| compound | symmetry | system | experiment | functional | remark | calculated Eg [eV] |
|---|---|---|---|---|---|---|
| GaAl5As6 | Pmm2 | - | - | HSE06@PBE | - | 2.1 |
| W2MoS5Se | Cm | sheet, 2 layers | - | HSE06@PBE | - | 1.8 |
| Cs2SnPbBr6 | P4/mmm | - | - | HSE06@PBE | - | 1.4 |
| InGaSeTe | P3m1 | free-standing 2D crystal, 2 layers | - | PBE+D3(BJ) | - | 0.4 |
| Zn4SSe2Te | P3m1 | - | - | PBE0@PBE | - | 1.9 |
| WMo6 (001) surface | C2/m | 15.7 Å film | - | DFT (PBE) | - | 0.0 |
| Al5GaN6 | P31m | - | - | HSE06 hybrid DFT | - | 5.2 |
| beta-Co (111) surface | - | 4.0 Å film | bulk Co (A1, Fm-3m): band gap 0 eV (metallic, no gap) | RPBE | doubtful | 0.0 |
| HfSSe | P21/m | free-standing 2D crystal, 1 layer | - | PBE+D3(BJ) | - | 0.8 |
| ScAlO3 (11-20) surface | R-3 | 10.0 Å film | - | r2SCAN meta-GGA | - | 4.0 |
| GaBP2 (11-20) surface | P3m1 | 3.5 Å film | - | DFT (PBEsol) | - | 1.2 |
| rhombohedral As | - | free-standing 2D crystal, 3 layers | bulk As (amorphous): band gap 1.18 eV (300 K) | DFT-LDA | - | 0.0 |
| B3 AlP (110) surface | - | 9.7 Å film | bulk AlP (F-43m): band gap 2.5 eV (300 K) | DFT (PBE) | - | 1.0 |
| AsNbS4 | Cm | - | - | DFT (PBEsol) | - | 0.0 |
| HfNi | - | (010) thin film, about 15 Å thick | - | PW91 | - | 0.0 |
| WRuO4 | - | (100) thin film, about 10 Å thick ({110} on the underlying tetragonal axes) | - | DFT (PBE) | - | 0.0 |